Compound & Space group & Theory & Result \\
\hline
Nb5S8 & C2/m & r2SCAN+rVV10 & average Bader volume of Nb 13.2 Å3; average Bader volume of S 21.4 Å3 \\
C$_{7}$H$_{8}$S & #14 & r2SCAN+rVV10 & average Bader volume of C 10.6 Å3; average Bader volume of H 6.2 Å3; average Bader volume of S 28.3 Å3 \\
La$_{2}$MgPt$_{2}$Zn$_{3}$ & #8 & DFT-r2SCAN & average Bader volume of La 22.9 Å3; average Bader volume of Mg 7.9 Å3; average Bader volume of Pt 28.1 Å3; average Bader volume of Zn 19.1 Å3 \\
Cu$_{6}$ScO$_{8}$Cl & #225 & DFT-r2SCAN & average Bader volume of Cu 10.2 Å3; average Bader volume of Sc 8.1 Å3; average Bader volume of Cl 27.7 Å3; average Bader volume of O 11.0 Å3 \\
AlTe & Fmm2 & r2SCAN+rVV10 & average Bader volume of Al 11.7 Å3; average Bader volume of Te 48.5 Å3 \\
La$_{2}$CrC$_{2}$ & #12 & DFT-r2SCAN & average Bader volume of La 22.4 Å3; average Bader volume of Cr 14.9 Å3; average Bader volume of C 16.6 Å3 \\
Nb4MoS10 & R3m & r2SCAN+rVV10 & average Bader volume of Nb 12.5 Å3; average Bader volume of Mo 13.1 Å3; average Bader volume of S 22.7 Å3 \\
LaSc$_{3}$Pt$_{2}$ & #26 & DFT-r2SCAN & average Bader volume of La 23.5 Å3; average Bader volume of Sc 12.5 Å3; average Bader volume of Pt 36.7 Å3 \\
Hf$_{3}$Ni$_{4}$P$_{4}$ & #71 & DFT-r2SCAN & average Bader volume of Hf 12.5 Å3; average Bader volume of Ni 11.1 Å3; average Bader volume of P 16.6 Å3 \\
Sr$_{3}$Pt$_{4}$In$_{7}$ & #12 & DFT-r2SCAN & average Bader volume of Sr 18.7 Å3; average Bader volume of Pt 28.9 Å3; average Bader volume of In 22.6 Å3 \\
PS$_{5}$Cl & #1 & r2SCAN+rVV10 & average Bader volume of P 10.0 Å3; average Bader volume of S 28.0 Å3; average Bader volume of Cl 30.2 Å3 \\
Sr$_{3}$Ir$_{2}$Ga$_{4}$ & #12 & DFT-r2SCAN & average Bader volume of Sr 19.8 Å3; average Bader volume of Ir 29.5 Å3; average Bader volume of Ga 23.7 Å3 \\
C$_{20}$H$_{24}$BrNO$_{3}$ & #1 & r2SCAN+rVV10 & average Bader volume of C 9.1 Å3; average Bader volume of H 6.8 Å3; average Bader volume of O 15.9 Å3; average Bader volume of N 16.6 Å3; average Bader volume of Br 37.1 Å3 \\
Cu$_{2}$(SeH)Se & #12 & r2SCAN+rVV10 & average Bader volume of Cu 14.1 Å3; average Bader volume of H 6.1 Å3; average Bader volume of Se 25.4 Å3 \\
Ti$_{6}$ZnIn$_{3}$ & #11 & DFT-r2SCAN & average Bader volume of Ti 14.5 Å3; average Bader volume of Zn 19.2 Å3; average Bader volume of In 25.3 Å3 \\
Cs$_{3}$Sc$_{2}$Cl$_{9}$ & #167 & r2SCAN+rVV10 & average Bader volume of Cs 36.3 Å3; average Bader volume of Sc 9.7 Å3; average Bader volume of Cl 31.2 Å3 \\